At the DFT (r2SCAN) level, M'-TaHoO4 shows a density-of-states mass of conduction electrons of 3.1 m_0, a 300 K effective density of conduction-band states N_C of 1.4e+20 per cm³, a CB1–CB2 separation of 0.12 eV, a hole effective mass m_h* of 2.3 m_0, a hole density-of-states effective mass of 2.3 m_0 and a VB effective density of states at 300 K of 8.9e+19 per cm³.

According to DFT (r2SCAN), InAgMg2 in Pmm2, #25 has an ε″ (interband, 3 eV) of 9.8 and an ε″ (interband, 5 eV) of 1.6.